| formula | system | method | remark | result |
|---|---|---|---|---|
| formation of [Ge(C3H2O4)(OH)4]²⁻(aq) and H⁺(aq) from [Ge(C3H2O4)(OH)3(H2O)]⁻(aq) | ligand, in any protonation state: malonate | PBE0-D3(BJ)/SMD//B3LYP-D4 with 12 explicit outer waters | the same calculation in ωB97M-V/SMD missed its lab check; the method's mean absolute error on like measurements is 2.2 log units; a species often fell apart among outer waters | acid dissociation exponent at 25 °C 5.2 |
| zinc blende Si0.5Ge0.5 | point defect Si(i), an ordered alloy, charge -1, spin 1/2, about C1 symmetry, nucleus: Si with 3 Ge at 2.34 to 2.56 Å and 1 Si at 2.46 Å, part of the defect, 2.55 Å from the atom with the most spin | r2SCAN on HSE06 geometries | the state is in doubt; probably depends on the cell's size | integrated spin magnetization in the atom's Voronoi volume 0.149 electrons |
| fluorinated α-Al2O3(0001) (15.3 bridging F/nm²) | surface Al atom (bonded to 2 F and 3 O, and to Si of the adsorbate; 0.7 Å below the adsorbate-free surface's top heavy atom) beside reacted SiH2 (turned into FH2Si (with F from the slab, on Al)), surface coverage 0.73 nm⁻² | r2SCAN ΔSCF on r2SCAN+rVV10 geometries | its lab check passed, but had no case like this; other products may be lower | Al 2p3/2 chemical shift referenced to the substrate's own Al 2p3/2 line -0.42 eV; initial-state contribution to the substrate-referenced aluminum 2p3/2 binding-energy shift -0.23 eV; core-hole screening contribution to the Al 2p3/2 BE shift relative to the substrate signal -0.19 eV |
| titanium-doped HfO2 in the polar Pca2_1 phase, Ti on 18.8% of cation sites | zero stress, single Hf26Ti6O64 SQS, single domain, axis 1 ∥ long axis, axis 3 ∥ P (fluorite reference) | DFT-LDA | not checked against measurements | C11 380 GPa; C22 404 GPa; C33 390 GPa; C23 130 GPa; C13 107 GPa; C12 145 GPa |
| ruthenium (10-15) surface with adsorbed HCOO | 1.35 nm² surface supercell | r2SCAN+rVV10//rev-vdW-DF2 | a forced packing, past saturation | E_f/adsorbate (mean) at 11.8 per nm², gas references H2O, CH4 and H2 1.69 eV |
| LiNbO3-type lithium tantalate | point defect B(O), growth conditions chosen to minimise the dopant's formation energy, chemical potentials of -0.67 eV (B) and -4.06 eV (O) referenced to the elements | r2SCAN with HSE06 band edges | not checked against measurements | E_form at the VBM (q = +4) -11.72 eV; E_form at the VBM (q = +3) -8.43 eV |
| single Cu atom on freestanding monolayer h-BN with a tetravacancy (one N and its three nearest neighbours missing) | - | r2SCAN+rVV10 | this method missed its lab check | binding strength at the deepest site, measured from the isolated atom (positive if bound) 5.87 eV; energy of the Cu atom at its global minimum site, bulk Cu as reference -1.73 eV; energy of the most strongly bound site measured from the adatom state on the pristine sheet -5.28 eV |
| gas-phase reaction SiF3(NHEt) → SiF3 + NHEt | - | CCSD(T)//PBE0-D3(BJ) | not checked against measurements | bond-breaking enthalpy at 298 K 472.4 kJ/mol |
| amorphous HfO2 surface with an OH density of 6.7 nm⁻² | reaction O-H* + Ru(EtCp)2 → O-Ru(EtCp)* + EtCpH (Ru(EtCp)2 = bis(ethylcyclopentadienyl)ruthenium) at a full inhibitor layer of trimethoxy(propyl)silane (bound by Si(nPr)(OMe)3 + H* → SiC5H13O2* + CH4O; 2.5 per nm²), less one molecule per cell,, 1.19 nm² surface unit cell | rev-vdW-DF2//r2SCAN+rVV10 | not checked against measurements; a surface atom is drawn up, over an unknown barrier; an unconfirmed saddle; one patch of a glass that a learned potential made | apparent activation energy relative to the separated reactants 2.24 eV; Ea from the adsorbed state 3.14 eV; transition-state energy difference between the inhibited and uninhibited surfaces (inhibited − uninhibited, each at its best site) 1.42 eV |
| amorphous Si3N4 with 4.3 NH2 and 4.3 NH per 100 Å² of surface | RuO4 adsorbed on a full inhibitor layer of trichloro(propyl)silane (bound by Si(nPr)Cl3 + H* → SiC3H7Cl2* + HCl; 2.6 per nm²), 1.16 nm² surface unit cell | r2SCAN+rVV10 | one patch of a glass that a learned potential made; the slab has a lower form | closest O···H contact, O of the molecule to H of the surface 2.33 Å; precursor Ru height above the top non-hydrogen atom of the undisturbed layer -0.5 Å; sum of the Bader net atomic charges over the adsorbed molecule -0.16 e |
| CH2 adsorbate on the Al/Rh-terminated RhAl(110) facet | - | rev-vdW-DF2 | - | net charge of the adsorbed species by Bader analysis -0.62 e; Δφ on adsorption at 1.01 nm² per adsorbate -0.17 eV; highest harmonic vibrational frequency of the adsorbate 3029 cm^-1 |
| AlMe2Cl adsorbed on bare wurtzite ZnO(10-10) | coverage 0.75 per nm², reacted: split into AlCH3Cl (on O and Zn) and CH3 (on Zn), 1 Al-C bond opened | ωB97M-V//r2SCAN+rVV10 | not checked against measurements; counts from the monomer, though the vapour can be largely dimers; other products may be lower | reaction energy for chemisorption from the gas, with reaction at the surface (negative = exothermic) -3.30 eV |